Calculated properties

crystal	space group	system	method	remark	result	lab value
trigonal calcium tantalum oxide Ca$_4$Ta$_2$O$_9$	P$\bar{3}$c1, No. 165	-	a calculation of effective masses (r2SCAN on HSE06's structure, without spin-orbit coupling)	-	distance from the electrons' edge to the other spin's 0.00 eV; electrons' distance to the next band at their edge 0.26 eV; holes' least distance to the next band, among the states near their edge 0.00 eV; hole mass in the lightest direction 20.09 mₑ; distance from the holes' edge to the other spin's 0.00 eV; holes' distance to the next band at their edge 0.05 eV	-
orthorhombic yttrium hafnium oxide Y$_2$HfO$_5$	Cmcm, No. 63	-	HSE06+D3	-	calculated least direct gap 5.99 eV; density 5.98 g/cm³; energy above competing phases 71 meV/atom	-
Hf2TiCo2Si3	Cmcm	-	Meep, on r2SCAN	-	wire-grid extinction ratio at 365 nm 28.7 dB; wire-grid transmittance at 365 nm 65 %	-
orthorhombic zinc gallium aluminum oxide ZnGaAlO$_4$	Imma, No. 74	(001) slab	r2SCAN	-	ionization potential 6.58 eV	-
cubic indium bismuth arsenide In$_8$BiAs$_7$	F$\bar{4}$3m, No. 216	-	r2SCAN+rVV10	-	bulk modulus 56 GPa	-
tetragonal hafnium titanium telluride Hf$_2$TiTe$_2$	I4/mmm, No. 139	-	optB86b-vdW	the magnetic order is undecided	largest atomic moment 0.46 μB; magnetisation 0.00 T; size of the spin polarisation at Fermi level 0.00 %; lead of parallel spins over the best other order -4 meV per magnetic atom	-
triclinic AsTeS$_2$	P1, No. 1	(10$\bar{1}$) slab	r2SCAN+D4	-	surface energy 0.27 J/m2	-
orthorhombic zirconium titanium nitride Zr$_2$TiN$_3$	Immm, No. 71	-	anisotropic Eliashberg theory in PBEsol	-	superconducting temperature by anisotropic Eliashberg theory 11.5 K	-
SrLaMgRuO6	Pc	-	r2SCAN	without LO-TO splitting	highest zone-center phonon 738 cm-1	-
orthorhombic cadmium manganese tin oxide CdMnSnO$_4$	Imma, No. 74	-	r2SCAN+U	-	volume 13.3 Å³/atom	-
hexagonal NbSi$_2$	-	(11$\bar{2}$1) slab	r2SCAN	-	surface energy 2.04 J/m2	-
forsterite (Mg2SiO4)	Pnma	temperature: 300	r2SCAN	-	lattice thermal conductivity along c at 300 K by the Boltzmann equation in r2SCAN 13.83 W/(m K)	thermal conductivity = 3.3 W/(m K) (forsterite, ceramic)
monoclinic calcium iron nitride Ca$_2$Fe$_2$N$_3$	C2/m, No. 12	(100) slab	r2SCAN	-	work function 3.44 eV	-
monoclinic Rb$_3$BS$_3$	P2$_1$/c, No. 14	-	r2SCAN	-	lattice thermal conductivity in its best direction at 300 K by the Boltzmann equation in r2SCAN 0.55 W/(m K)	-
Nd3InS6	Pnnm	-	r2SCAN+rVV10	-	formation energy -2.03 eV/atom	-
tetragonal indium tin bromide InSn$_2$Br$_5$	I4/mcm, No. 140	(001) slab	r2SCAN+rVV10	may be polar	surface energy 0.36 J/m2	-
Ba3Ga2Ge2	Immm	-	r2SCAN	-	resistivity at 300 K of a square wire 8 nm wide in r2SCAN 66.1 μΩ cm	-
MgZr4O9	C2/m	-	r2SCAN	-	magnetic moment 0.00 μB/atom	-
triclinic silver iron vanadium oxide AgFeV$_2$O$_7$	P$\bar{1}$, No. 2	-	r2SCAN+U	-	bulk modulus 90 GPa	-
ilmenite-type ZnTiO3	R-3	-	HSE06	-	volume 10.3 Å³/atom	-
cubic Si$_3$As$_4$	P$\bar{4}$3m, No. 215	-	r2SCANh	-	calculated least direct gap 1.18 eV; calculated band gap with spin-orbit coupling 1.09 eV; density 4.23 g/cm³; energy above competing phases 71 meV/atom	-
spinel CoFe2O4	Fd-3m	-	r2SCAN	-	density 5.29 g/cm³; energy above competing phases 47 meV/atom; cohesive energy 5.15 eV/atom	density = 5.29 g/cm³ (spinel, X-ray density)
ZrNiSn half-Heusler	-	-	r2SCAN+rVV10 with independent particles and HSE06's gap, where absorption reaches 1 per μm	by direct transitions alone, 0.64 eV above the indirect gap	photon energy at which absorption reaches 1 per μm 1.23 eV	-
Cu4GeS4	P21/c	-	r2SCAN	-	calculated band gap 0.55 eV	-
monoclinic lanthanum silver selenide LaAgSe$_2$	P2$_1$/c, No. 14	-	r2SCAN with the gap of HSE06, with independent particles	-	highest principal refractive index at 1310 nm 2.96	-
triclinic lithium iron tungsten oxide Li$_2$FeW$_2$O$_8$	P$\bar{1}$, No. 2	-	r2SCAN+U	-	bulk modulus 110 GPa	-
monoclinic Be$_2$Sn$_2$SbP$_3$	C2, No. 5	-	r2SCANh	-	volume 21.6 Å³/atom	-
LaPS	Pnma	(100) surface	r2SCAN	-	surface energy 0.68 J/m2	-
hexagonal RbSr(CO$_3$)F	P$\bar{6}$m2, No. 187	-	rev-vdW-DF2	-	formation energy -2.55 eV/atom	-
orthorhombic yttrium hafnium nitride Y$_3$HfN$_4$	Cmmm, No. 65	-	r2SCAN, from the Fermi surface	-	mean plasma frequency 4.90 eV	-
thortveitite-type In$_2$Si$_2$O$_7$	-	wavelength: 589	HSE06 with independent particles, at 589 nm	-	refractive index at 589 nm, if that lies below the direct gap, on HSE06's bands 1.74; birefringence at 589 nm, if that lies below the direct gap, on HSE06's bands 0.063	-
tetragonal Sr$_2$ZnSi$_2$O$_7$	P$\bar{4}$2$_1$m, No. 113	(201) slab	r2SCAN	-	surface energy 1.12 J/m2	-